Computed values

compound; space group; functional; incompressibility [GPa]
Pb3SnTi2O9; P4mm, #99; DFT-PBE; 68